Relaxed structures from a DFT study of SiH3SiHSiH3 adsorbed on Si-terminated IrSi(011) (axes b < a < c) precovered with 4.4 PF3 per nm²

They can include metastable forms and reference structures, such as a clean host or a free molecule. Learned potentials proposed many of the starting structures, and made any amorphous part.

A slab (F21H7Ir48P7Si51), relaxed in rev-vdW-DF2 with the first 48 atoms held:
134
Lattice="13.176 0 0 -5.5698 11.9409 0 0 0 25" pbc="T T F"
Si 6.923 2.416 6
Si -0.296 2.818 6
Si 2.237 5.401 6
Si 8.194 5.803 6
Si -2.449 8.386 6
Si 3.507 8.788 6
Si 6.04 11.371 6
Si -1.179 11.774 6
Ir 0.398 0.6 6.788
Ir 4.62 2.107 6.788
Ir 8.888 3.585 6.788
Ir -0.066 5.092 6.788
Ir 4.201 6.571 6.788
Ir 8.423 8.078 6.788
Ir -0.485 9.556 6.788
Ir 3.737 11.063 6.788
Ir 6.696 0.194 7.05
Ir 10.963 1.672 7.05
Ir 2.009 3.179 7.05
Ir 6.277 4.657 7.05
Ir -2.677 6.164 7.05
Ir 1.59 7.643 7.05
Ir 5.812 9.15 7.05
Ir -3.096 10.628 7.05
Si 2.703 0.961 7.837
Si 8.66 1.364 7.837
Si 11.193 3.947 7.837
Si 3.973 4.349 7.837
Si 6.506 6.932 7.837
Si -0.713 7.334 7.837
Si 1.82 9.917 7.837
Si 7.777 10.319 7.837
Si 12.434 0.724 8.916
Si 5.215 1.126 8.916
Si 7.747 3.709 8.916
Si 0.528 4.111 8.916
Si 3.061 6.694 8.916
Si 9.018 7.096 8.916
Si -1.625 9.68 8.916
Si 4.331 10.082 8.916
Ir 10.131 0.415 9.704
Ir 1.222 1.894 9.704
Ir 5.444 3.401 9.704
Ir 9.712 4.879 9.704
Ir 0.758 6.386 9.704
Ir 5.025 7.864 9.704
Ir -3.929 9.371 9.704
Ir 0.339 10.849 9.704
Ir 7.54 1.504 9.895
Ir 11.784 2.982 9.901
Ir 2.857 4.492 9.897
Ir 7.103 5.974 9.91
Ir -1.844 7.45 9.919
Ir 2.419 8.954 9.896
Ir 6.661 10.458 9.905
Ir -2.273 11.939 9.903
Si 3.555 2.242 10.765
Si 9.465 2.677 10.761
Si -1.126 5.218 10.786
Si 4.781 5.667 10.779
Si 7.357 8.213 10.769
Si 0.09 8.65 10.763
Si 2.688 11.194 10.763
Si -4.593 11.633 10.783
Si 0.04 2.162 11.844
Si 6.123 2.463 11.841
Si 8.554 5.124 11.824
Si 1.458 5.447 11.83
Si -3.142 8.486 11.808
Si -0.826 11.145 11.849
Si 3.894 8.114 11.851
Si 5.31 11.395 11.852
Ir 6.875 0.267 12.468
Ir 10.951 1.856 12.512
Ir 2.159 3.256 12.46
Ir 6.265 4.87 12.539
Ir 1.601 7.841 12.493
Ir 6.032 9.188 12.498
Ir -3.093 10.826 12.532
Ir -2.513 6.309 12.594
Ir 8.294 2.821 13.09
Ir 3.624 5.847 13.146
Ir 4.173 1.314 13.226
Ir -0.533 4.311 13.199
Ir -1.003 8.867 13.188
Ir 3.342 10.236 13.222
Ir 7.451 11.775 13.214
Si 9.131 0.611 13.316
Si 1.824 1.082 13.336
Si 4.41 3.635 13.328
Ir 8.052 7.222 13.314
Si 0.999 10.041 13.291
Si 10.293 4.048 13.421
Si -0.206 6.631 13.38
Si 8.267 9.552 13.394
Si 5.643 7.056 13.465
Si 9.693 6.284 14.766
H 9.674 4.666 14.901
P 7.715 2.677 15.228
H 5.579 7.188 15.154
P -0.401 3.709 15.324
P 3.001 5.753 15.264
P -1.435 8.987 15.327
P 6.875 11.633 15.333
P 4.162 0.985 15.416
P 3.32 9.788 15.39
Si 7.117 6.874 15.483
F 6.294 3.087 15.8
F 2.408 4.408 15.828
F 7.85 1.274 15.95
F 0.53 2.556 15.877
F 1.937 6.733 15.9
F -2.885 9.218 15.933
F 6.338 10.255 15.914
F 11.367 0.624 16.002
F 3.095 0.015 16.068
F 11.454 3.228 16.067
H 6.863 5.553 16.11
F 4.115 8.618 16.102
F 1.917 9.478 16.068
F -1.003 7.75 16.248
F -0.687 10.05 16.208
F 5.409 0.556 16.271
F 3.776 2.247 16.284
F 8.549 3.462 16.325
F -0.042 4.821 16.384
F 4.101 5.905 16.394
F 3.727 10.932 16.393
F -5.166 11.827 16.408
H 7.316 7.914 16.533
Si 9.909 6.311 17.18
H -2.072 5.512 17.539
H 8.692 5.608 17.673
H -3.232 7.661 17.79

A slab (F21H7Ir48P7Si51), relaxed in rev-vdW-DF2 with the first 48 atoms held:
134
Lattice="13.176 0 0 -5.5698 11.9409 0 0 0 25" pbc="T T F"
Si 6.923 2.416 6
Si -0.296 2.818 6
Si 2.237 5.401 6
Si 8.194 5.803 6
Si -2.449 8.386 6
Si 3.507 8.788 6
Si 6.04 11.371 6
Si -1.179 11.774 6
Ir 0.398 0.6 6.788
Ir 4.62 2.107 6.788
Ir 8.888 3.585 6.788
Ir -0.066 5.092 6.788
Ir 4.201 6.571 6.788
Ir 8.423 8.078 6.788
Ir -0.485 9.556 6.788
Ir 3.737 11.063 6.788
Ir 6.696 0.194 7.05
Ir 10.963 1.672 7.05
Ir 2.009 3.179 7.05
Ir 6.277 4.657 7.05
Ir -2.677 6.164 7.05
Ir 1.59 7.643 7.05
Ir 5.812 9.15 7.05
Ir -3.096 10.628 7.05
Si 2.703 0.961 7.837
Si 8.66 1.364 7.837
Si 11.193 3.947 7.837
Si 3.973 4.349 7.837
Si 6.506 6.932 7.837
Si -0.713 7.334 7.837
Si 1.82 9.917 7.837
Si 7.777 10.319 7.837
Si 12.434 0.724 8.916
Si 5.215 1.126 8.916
Si 7.747 3.709 8.916
Si 0.528 4.111 8.916
Si 3.061 6.694 8.916
Si 9.018 7.096 8.916
Si -1.625 9.68 8.916
Si 4.331 10.082 8.916
Ir 10.131 0.415 9.704
Ir 1.222 1.894 9.704
Ir 5.444 3.401 9.704
Ir 9.712 4.879 9.704
Ir 0.758 6.386 9.704
Ir 5.025 7.864 9.704
Ir -3.929 9.371 9.704
Ir 0.339 10.849 9.704
Ir 7.54 1.505 9.896
Ir -1.392 2.982 9.902
Ir 2.857 4.493 9.898
Ir 7.104 5.975 9.911
Ir -1.844 7.45 9.919
Ir 2.42 8.954 9.896
Ir 6.661 10.459 9.906
Ir -2.272 11.939 9.903
Si 3.555 2.243 10.765
Si 9.465 2.677 10.761
Si -1.126 5.219 10.786
Si 4.782 5.667 10.779
Si 7.357 8.214 10.77
Si 0.09 8.65 10.765
Si 2.689 11.194 10.764
Si -4.592 11.633 10.783
Si 0.041 2.164 11.844
Si 6.124 2.464 11.841
Si 8.556 5.126 11.825
Si 1.458 5.449 11.83
Si -3.139 8.487 11.808
Si -0.825 11.145 11.849
Si 3.896 8.116 11.852
Si 5.31 11.396 11.853
Ir 6.876 0.268 12.467
Ir 10.952 1.858 12.512
Ir 2.16 3.258 12.461
Ir 6.266 4.87 12.54
Ir 1.603 7.843 12.495
Ir 6.035 9.189 12.5
Ir -3.092 10.827 12.533
Ir -2.512 6.312 12.597
Ir 8.295 2.822 13.09
Ir 3.625 5.849 13.146
Ir 4.174 1.315 13.225
Ir -0.531 4.313 13.198
Ir -1 8.87 13.19
Ir 3.344 10.238 13.223
Ir 7.452 11.776 13.213
Si 9.132 0.613 13.316
Si 1.825 1.083 13.336
Si 4.41 3.636 13.327
Ir 8.053 7.222 13.32
Si 1.001 10.043 13.292
Si 10.294 4.05 13.423
Si -0.204 6.633 13.381
Si 8.269 9.552 13.396
Si 5.644 7.056 13.465
Si 9.695 6.285 14.768
H 9.679 4.664 14.903
P 7.714 2.679 15.227
H 5.577 7.192 15.155
P -0.398 3.712 15.323
P 3.004 5.756 15.265
P -1.43 8.988 15.331
P 6.874 11.636 15.332
P 4.163 0.985 15.415
P 3.322 9.792 15.391
Si 7.114 6.879 15.487
F 6.292 3.09 15.797
F 2.411 4.411 15.83
F 7.849 1.277 15.949
F 0.533 2.559 15.877
F 1.94 6.737 15.899
F -2.88 9.217 15.938
F 6.337 10.259 15.915
F 11.367 0.629 15.999
F 3.098 0.012 16.065
F 11.458 3.232 16.068
H 6.865 5.56 16.119
F 4.115 8.621 16.105
F 1.918 9.483 16.069
F -0.683 10.049 16.212
F 5.41 0.557 16.27
F 3.774 2.245 16.283
F 8.547 3.465 16.324
F -0.998 7.75 16.25
F -0.039 4.825 16.382
F 4.103 5.909 16.395
F 3.728 10.936 16.393
F -5.167 11.83 16.409
H 7.312 7.923 16.535
Si 9.915 6.31 17.183
H -2.065 5.511 17.539
H 8.7 5.606 17.677
H -3.224 7.66 17.793

A slab (F21Ir48P7Si48), relaxed in rev-vdW-DF2 with the first 48 atoms held:
124
Lattice="13.176 0 0 -5.5698 11.9409 0 0 0 25" pbc="T T F"
Si 6.923 2.416 6
Si -0.296 2.818 6
Si 2.237 5.401 6
Si 8.194 5.803 6
Si -2.449 8.386 6
Si 3.507 8.788 6
Si 6.04 11.371 6
Si -1.179 11.774 6
Ir 0.398 0.6 6.788
Ir 4.62 2.107 6.788
Ir 8.888 3.585 6.788
Ir -0.066 5.092 6.788
Ir 4.201 6.571 6.788
Ir 8.423 8.078 6.788
Ir -0.485 9.556 6.788
Ir 3.737 11.063 6.788
Ir 6.696 0.194 7.05
Ir 10.963 1.672 7.05
Ir 2.009 3.179 7.05
Ir 6.277 4.657 7.05
Ir -2.677 6.164 7.05
Ir 1.59 7.643 7.05
Ir 5.812 9.15 7.05
Ir -3.096 10.628 7.05
Si 2.703 0.961 7.837
Si 8.66 1.364 7.837
Si 11.193 3.947 7.837
Si 3.973 4.349 7.837
Si 6.506 6.932 7.837
Si -0.713 7.334 7.837
Si 1.82 9.917 7.837
Si 7.777 10.319 7.837
Si 12.434 0.724 8.916
Si 5.215 1.126 8.916
Si 7.747 3.709 8.916
Si 0.528 4.111 8.916
Si 3.061 6.694 8.916
Si 9.018 7.096 8.916
Si -1.625 9.68 8.916
Si 4.331 10.082 8.916
Ir 10.131 0.415 9.704
Ir 1.222 1.894 9.704
Ir 5.444 3.401 9.704
Ir 9.712 4.879 9.704
Ir 0.758 6.386 9.704
Ir 5.025 7.864 9.704
Ir -3.929 9.371 9.704
Ir 0.339 10.849 9.704
Ir 7.536 1.495 9.904
Ir -1.384 2.979 9.904
Ir 2.847 4.481 9.896
Ir 7.104 5.972 9.895
Ir -1.832 7.475 9.908
Ir 2.423 8.956 9.903
Ir 6.649 10.463 9.909
Ir -2.272 11.936 9.898
Si 7.317 8.248 10.706
Si 3.548 2.24 10.763
Si 9.478 2.655 10.762
Si -1.115 5.219 10.757
Si 4.758 5.679 10.765
Si 0.1 8.649 10.771
Si 2.675 11.199 10.782
Si -4.592 11.633 10.783
Si 6.172 2.441 11.843
Si 8.571 5.077 11.827
Si 1.495 5.45 11.849
Si -3.17 8.454 11.829
Si -0.824 11.112 11.845
Si 0.064 2.126 11.861
Si 3.882 8.112 11.871
Si 5.263 11.428 11.881
Ir 6.864 0.259 12.52
Ir 10.949 1.862 12.54
Ir 2.188 3.244 12.501
Ir 6.258 4.838 12.468
Ir -2.493 6.216 12.475
Ir 1.576 7.851 12.516
Ir -3.09 10.828 12.526
Ir 5.959 9.234 12.563
Ir 8.014 7.271 12.745
Ir 4.212 1.302 13.204
Ir 8.331 2.886 13.189
Ir -0.475 4.28 13.184
Ir 3.651 5.857 13.168
Ir -1.079 8.794 13.235
Ir 3.302 10.266 13.196
Ir 7.455 11.804 13.19
Si 4.423 3.628 13.318
Si 10.356 4.057 13.342
Si -0.248 6.601 13.327
Si 8.248 9.541 13.319
Si 9.089 0.66 13.412
Si 1.868 1.062 13.377
Si 5.72 7.019 13.373
Si 0.932 10.017 13.371
P 7.707 3.403 15.236
P 4.534 0.792 15.323
P -0.362 3.821 15.341
P 3.222 5.761 15.338
P -1.851 8.523 15.296
P 3.406 9.819 15.357
P 7.041 11.689 15.357
F 8.104 4.843 15.746
F 6.221 3.407 15.792
F -2.186 7.064 15.816
F -3.184 9.194 15.822
F 5.98 0.566 15.922
F 0.539 2.689 15.974
F 2.717 4.416 16
F 4.305 8.694 16
F 6.547 10.339 16.019
F -1.719 11.47 15.972
F 11.618 0.723 16.093
F 11.47 3.467 16.108
F 2.218 6.74 16.057
F 2.065 9.485 16.135
F 0.065 5.001 16.295
F 4.459 5.974 16.297
F 3.846 11.01 16.294
F -4.885 11.898 16.301
F 4.028 1.841 16.384
F 8.35 2.581 16.42
F -0.902 8.933 16.481
